First-principles data

PBEsol run on MgCN2 (R-3m) finished: structural energy difference relative to the P63/mmc form = -0.83 meV per atom
LDA run on cubic BaO (No. 216) finished: structural energy difference relative to the P63/mmc form = 107.9 meV per atom